GeF₃-OSiH₃ + H2O (aqueous Ge–O cleavage, SiGe oxide cluster model), associative mechanism, in pure water, 3 extra water molecules treated explicitly / PBE0-D3(BJ)/SMD//B3LYP-D4 (remark: this method missed its lab check) / ΔG of the reactant complex vs. separated reactants (25 °C): 24.2 kJ mol⁻¹ / G_rel of the 1st intermediate (adduct, T = 25 °C, referenced to separated reactants): -31.3 kJ mol⁻¹ / Gibbs energy of the Ge–O bond-forming transition state (TS2) at 25 °C measured from the reactants at infinite separation: -16.8 kJ mol⁻¹ / ΔG of the second intermediate vs. separated reactants (adduct, 25 °C): -42.8 kJ mol⁻¹ / free energy at 25 °C of the third activated complex (2 hydrogen transfers) with the separated reactants taken as zero: -18.2 kJ mol⁻¹ / ΔG(INT3, adduct) vs. separated reactants at 25 °C: -24.0 kJ mol⁻¹